r2SCAN run on La2Cu3Ga5 (P-4m2, no. 115) finished: states at the Fermi level per eV per atom of its element (La 5d) = 0.71, states at the Fermi level per eV per atom of its element (La 4f) = 0.078, states at the Fermi level per eV per atom of its element (Cu 3d) = 0.12, states at the Fermi level per eV per atom of its element (Ga 4s) = 0.038, states at the Fermi level per eV per atom of its element (Ga 4p) = 0.30
r2SCAN run on BaPdCu2 (R3m, no. 160) finished: states at the Fermi level per eV per atom of its element (Ba 5d) = 0.59, states at the Fermi level per eV per atom of its element (Pd 4d) = 0.20, states at the Fermi level per eV per atom of its element (Cu 3d) = 0.12
r2SCAN run on SrPtAs (P63/mmc, no. 194) finished: states at the Fermi level per eV per atom of its element (Sr 4d) = 0.30, states at the Fermi level per eV per atom of its element (Pt 5d) = 0.67, states at the Fermi level per eV per atom of its element (As 4s) = 0.029, states at the Fermi level per eV per atom of its element (As 4p) = 0.78
r2SCAN run on Rh2Ga (P63/mmc, no. 194) finished: states at the Fermi level per eV per atom of its element (Rh 4d) = 0.78, states at the Fermi level per eV per atom of its element (Ga 4s) = 0.041, states at the Fermi level per eV per atom of its element (Ga 4p) = 0.11
r2SCAN run on MgRu5Al6 (Immm, no. 71) finished: states at the Fermi level per eV per atom of its element (Ru 4d) = 0.34, states at the Fermi level per eV per atom of its element (Al 3p) = 0.11
r2SCAN run on SrAgZnSn2 (I-4m2, no. 119) finished: states at the Fermi level per eV per atom of its element (Sr 4d) = 0.22, states at the Fermi level per eV per atom of its element (Ag 4d) = 0.052, states at the Fermi level per eV per atom of its element (Zn 3d) = 0.007, states at the Fermi level per eV per atom of its element (Sn 5s) = 0.025, states at the Fermi level per eV per atom of its element (Sn 5p) = 0.32
r2SCAN run on Zr6AgC4 (Cmcm) finished: states at the Fermi level per eV per atom of its element (Zr 4d) = 0.52, states at the Fermi level per eV per atom of its element (Ag 4d) = 0.098, states at the Fermi level per eV per atom of its element (C 2p) = 0.094
r2SCAN run on Pd6InGe (P4/mmm, no. 123) finished: states at the Fermi level per eV per atom of its element (Pd 4d) = 0.69, states at the Fermi level per eV per atom of its element (In 5s) = 0.22, states at the Fermi level per eV per atom of its element (In 5p) = 0.17, states at the Fermi level per eV per atom of its element (Ge 4s) = 0.054, states at the Fermi level per eV per atom of its element (Ge 4p) = 0.27
r2SCAN run on SrPdGa11 (C2/m, no. 12) finished: states at the Fermi level per eV per atom of its element (Sr 4d) = 0.23, states at the Fermi level per eV per atom of its element (Pd 4d) = 0.17, states at the Fermi level per eV per atom of its element (Ga 4s) = 0.087, states at the Fermi level per eV per atom of its element (Ga 4p) = 0.22
r2SCAN run on Sr3Pd4P4 (Pmmm) finished: states at the Fermi level per eV per atom of its element (Sr 4d) = 0.18, states at the Fermi level per eV per atom of its element (Pd 4d) = 0.20, states at the Fermi level per eV per atom of its element (P 3p) = 0.32
r2SCAN run on MnRu3 (Pmmn, no. 59) finished: states at the Fermi level per eV per atom of its element (Mn 3d) = 0.53, states at the Fermi level per eV per atom of its element (Ru 4d) = 0.77
r2SCAN run on Ca2RhGa3 (P63/mmc, no. 194) finished: states at the Fermi level per eV per atom of its element (Ca 3d) = 0.28, states at the Fermi level per eV per atom of its element (Rh 4d) = 0.39, states at the Fermi level per eV per atom of its element (Ga 4s) = 0.033, states at the Fermi level per eV per atom of its element (Ga 4p) = 0.40